With hybrid DFT (HSE06), we obtain for S on N's site next to Zn on Al's site in wurtzite AlN in P63mc (charge +1, spin 1/2, about Cs symmetry, nucleus: Zn with 3 N at 1.91 to 2.14 Å and 1 S at 2.23 Å, part of the defect, 2.14 Å from the atom with the most spin) (remark: the isotropic part lacks core polarization) a principal ⁶⁷Zn hyperfine value (smallest in size) of -33.0 MHz, a principal ⁶⁷Zn hyperfine value (middle in size) of -58.5 MHz and a principal ⁶⁷Zn hyperfine value (largest in size) of -62.8 MHz.
Calculations on the reaction Cu(hfac)(cod)* → Cu(cod)* + hfac* on Al-terminated θ-CuAl2(001) precovered with 13.7 H per nm² (1.83 nm² cell, cod: 1,5-cyclooctadiene, hfac: hexafluoroacetylacetonate) with harmonic transition-state theory on r2SCAN+rVV10//rev-vdW-DF2 (remark: the same calculation in rev-vdW-DF2 missed its lab check on clean surfaces' barriers; the barrier may be too high, as the path starts above the reactants' lowest state; the saddle has no imaginary mode on a rigid slab; the surface itself rearranges; the layer rearranges into a higher form than its reference, and a lower one may exist; may include a further rebuilding of the surface; any barrier to entering the layer is left out; may be too fast, as any rise to the separated fragments isn't counted) yield a log10 of the reaction probability per collision from the gas (300 °C, if the layer doesn't block it) of 0.0.